Simulation summary

Q: What does DFT (r2SCAN) give for zirconium cobalt silicide (ZrCoSi) [No. 62]?
A: The shear modulus is 96 GPa and the Young's modulus of elasticity is 241 GPa.